With r²SCAN+rVV10, we obtain for LiBi4S7 [P-3m1] a modulus of rigidity of 16.7 GPa and an elastic modulus (E) of 43.3 GPa.
With DFT-r2SCAN, we obtain for Ni₂RuTaRe₂O₁₁F [Amm2, No. 38] (remark: the magnetic order is undecided) a largest local moment of 1.63 Bohr magnetons, a μ_0M of 0.24 T, an unsigned degree of spin polarisation at E_F of 100 % and an energy advantage of parallel spin alignment over the best alternative arrangement of 2 meV per magnetic atom.